crystal & system & functional & remark & wave number (harmonic) [cm⁻¹] \\
\hline
hydroxylated (101) face of α-cristobalite SiO2 with 4.9 OH nm⁻² present as single silanols & band of the bend of OH bonded to Si (the higher in wavenumber of 2 such; one mode per cell) at the reacting site before the step Al-O-H* + Hf(NMe2)4 → Al-O-Hf(NMe2)3* + HNMe2 (earlier: AlMe3 monomer binds at O-H and loses Me as CH4, then H2O replaces the grafted group's Me with OH, releasing CH4 (twice)), simulation cell of 1.6 nm² & rev-vdW-DF2 & such values missed their lab check in r2SCAN+rVV10 & 1074 \\